* amorphous InGaZnO4 (cooled at 3 K/ps), Zn atom (bonded to 4 O; 2.99 Å from the defect) at an O vacancy (charge +2; the missing O was bonded to 1 In, 1 Ga and 2 Zn; nearest metals Zn at 2.1 Å, Zn at 2.3 Å, In at 2.5 Å, Zn at 3.0 Å and Ga at 3.1 Å): r²SCAN (remark: such values missed their lab check; a learned potential made the glass; includes a lasting rearrangement of the glass) ⁶⁷Zn quadrupolar coupling constant C_Q -19.0 MHz, asymmetry parameter of the nuclear quadrupole interaction 0.12